Calculated properties

r2SCAN+rVV10 run on bare InP(110), surface In atom (bonded to 3 P, and to O of the adsorbate; 0.5 Å below the adsorbate-free surface's top heavy atom) beside intact adsorbed H2O, coverage 0.68 per nm² finished: bond length In-P = 2.53 Å, bond length In-O (to the adsorbate) = 2.35 Å